First-principles data

Formula	Space group	Case	Theory	Remark	Result
hexagonal TiB2	-	Pt atom occupying a Ti lattice site (Pt_Ti), 1 in every 8 substituted	WC	-	near-Fermi-level density of states (DOS, window half-width ≈ 0.4 eV) 0.206 states/eV per atom
TaW3N4	P-6m2	O substituting for N (next to 3 Ta and 3 W), 1 in 16	PBEsol	-	near-Fermi-level density of states (DOS, window half-width ≈ 0.4 eV) 0.445 states/eV per atom
rhombohedral Ca4Ag2InGa	#166	-	optB88-vdW	-	near-Fermi-level density of states (DOS, window half-width ≈ 0.4 eV) 0.648 states/eV per atom
Pt2NiCu2Al7	Cm	neutral Cu vacancy (next to 5 Al and 3 Ni), 36-atom cell	r2SCAN	-	near-Fermi-level density of states (DOS, window half-width ≈ 0.4 eV) 0.411 states/eV per atom
WSi4C5	R3m	P substituting for C (site 1 of 5), 20% P	r2SCAN+rVV10	doubtful: the average over energy may be far from the value at the Fermi level itself, and can even change the other way	near-Fermi-level density of states (DOS, window half-width ≈ 0.4 eV) 0.174 states/eV per atom
monoclinic TiAgAl5	#8	-	HSE06	-	near-Fermi-level density of states (DOS, window half-width ≈ 0.4 eV) 0.345 states/eV per atom
orthorhombic La5In3O	#69	Fe atom occupying an In lattice site (Fe_In) (9-fold site), 1 in every 12 substituted	r2SCAN+rVV10	-	near-Fermi-level density of states (DOS, window half-width ≈ 0.4 eV) 0.833 states/eV per atom
Ta2Te3	-	sheet	HSE06	-	near-Fermi-level density of states (DOS, window half-width ≈ 0.4 eV) 0.288 states/eV per atom
tetragonal V5B2Ge	#140	neutral vanadium-site vacancy (v_V) (14-fold site), simulation box of 32 atoms	r2SCAN+rVV10	-	near-Fermi-level density of states (DOS, window half-width ≈ 0.4 eV) 0.482 states/eV per atom
cubic Laves phase YCo2	Fd-3m	Lu substituting for Y, 1 in 8	PBEsol	-	near-Fermi-level density of states (DOS, window half-width ≈ 0.4 eV) 1.252 states/eV per atom; spin polarisation near the Fermi level -45.36 %; net spin magnetization integrated over the cell 13.07 μB; highest spin moment of any atom 0.971 μB
tetragonal V2CrCo	#123	-	BEEF-vdW	-	near-Fermi-level density of states (DOS, window half-width ≈ 0.4 eV) 0.996 states/eV per atom; spin polarisation near the Fermi level 25.53 %; highest spin moment of any atom 0.921 μB
tetragonal RhAg8	#139	-	r2SCAN	-	near-Fermi-level density of states (DOS, window half-width ≈ 0.4 eV) 0.402 states/eV per atom
trigonal PdAu3Ag5Sn3	#156	neutral Ag-site vacancy (V_Ag) (site 3 of 5), simulation box of 48 atoms	r2SCAN+SOC	-	near-Fermi-level density of states (DOS, window half-width ≈ 0.4 eV) 0.335 states/eV per atom
D022 NbAl3	-	-	LDA	-	near-Fermi-level density of states (DOS, window half-width ≈ 0.4 eV) 0.172 states/eV per atom
MnTe2	Cmcm	Nb substituting for Mn, 1 in 8	MS0	-	near-Fermi-level density of states (DOS, window half-width ≈ 0.4 eV) 0.304 states/eV per atom; spin polarisation near the Fermi level -10.44 %; net spin magnetization integrated over the cell 2.409 μB; highest spin moment of any atom 3.612 μB
Pd5Ag2Te	I4mm	neutral Ag vacancy, 32-atom cell	HSE06	-	near-Fermi-level density of states (DOS, window half-width ≈ 0.4 eV) 0.314 states/eV per atom
tetragonal CaAu2GaAl	#129	neutral Au-site vacancy (V_Au) (4-fold site), simulation box of 30 atoms	AM05	-	near-Fermi-level density of states (DOS, window half-width ≈ 0.4 eV) 0.438 states/eV per atom
monoclinic Y3Pt4Ge4	#12	-	HSE06	-	near-Fermi-level density of states (DOS, window half-width ≈ 0.4 eV) 0.270 states/eV per atom
rhombohedral CoTl2GeO6	#146	-	HISS	-	near-Fermi-level density of states (DOS, window half-width ≈ 0.4 eV) 0.000 states/eV per atom; highest spin moment of any atom 2.716 μB
CaMg4Pd2	P42/mnm	-	SG4	-	near-Fermi-level density of states (DOS, window half-width ≈ 0.4 eV) 0.429 states/eV per atom
tetragonal Zr3Co2Zn	#123	-	HSE06	-	near-Fermi-level density of states (DOS, window half-width ≈ 0.4 eV) 0.627 states/eV per atom
tetragonal La2Rh4CuSn3	#115	neutral Rh-site vacancy (V_Rh) (site 1 of 3), simulation box of 30 atoms	PBEsol	-	near-Fermi-level density of states (DOS, window half-width ≈ 0.4 eV) 0.630 states/eV per atom
tetragonal VMo7	#123	W atom occupying a Mo lattice site (W_Mo) (site 2 of 4), 1 in every 28 substituted	HSE06	-	near-Fermi-level density of states (DOS, window half-width ≈ 0.4 eV) 0.403 states/eV per atom
hexagonal Lu5Si3	#193	neutral Lu-site vacancy (V_Lu) (8-fold site), simulation box of 32 atoms	r2SCAN	-	near-Fermi-level density of states (DOS, window half-width ≈ 0.4 eV) 0.426 states/eV per atom
WC-type NbN	-	Cu atom occupying a Nb lattice site (Cu_Nb), 1 in every 18 substituted	PBEsol	-	near-Fermi-level density of states (DOS, window half-width ≈ 0.4 eV) 0.200 states/eV per atom
TiPd9Al2	P4/mmm	Li substituting for Pd (site 3 of 4), 1 in 36	PBEsol	-	near-Fermi-level density of states (DOS, window half-width ≈ 0.4 eV) 0.560 states/eV per atom
orthorhombic Ca4Cu3Zn	#25	neutral Zn-site vacancy (V_Zn), simulation box of 32 atoms	r2SCAN	-	near-Fermi-level density of states (DOS, window half-width ≈ 0.4 eV) 0.593 states/eV per atom
HfZr4N4	I4/m	Ta substituting for Hf, 1 in 4	GAM	-	near-Fermi-level density of states (DOS, window half-width ≈ 0.4 eV) 0.390 states/eV per atom
Ti4CuAl	P4/mmm	neutral Ti-on-Cu antisite, 24-atom cell	MS0	-	near-Fermi-level density of states (DOS, window half-width ≈ 0.4 eV) 0.942 states/eV per atom
A15 Nb3Au	-	Lu atom occupying a Nb lattice site (Lu_Nb), 1 in every 24 substituted	r2SCAN	-	near-Fermi-level density of states (DOS, window half-width ≈ 0.4 eV) 1.069 states/eV per atom
La2PdCuGe2	P-6m2	neutral Cu vacancy, 24-atom cell	rev-vdW-DF2	-	near-Fermi-level density of states (DOS, window half-width ≈ 0.4 eV) 0.656 states/eV per atom
LaPt4CuAl2	C2/m	-	r2SCAN	-	near-Fermi-level density of states (DOS, window half-width ≈ 0.4 eV) 0.391 states/eV per atom